Calculated properties

compound & space group & theory & near-Fermi-level density of states (DOS, window half-width ≈ 0.4 eV) [states/eV per atom] \\
\hline
Ti$_5$NbC$_3$N$_3$ & Cm, monoclinic & r2SCAN & 0.318 \\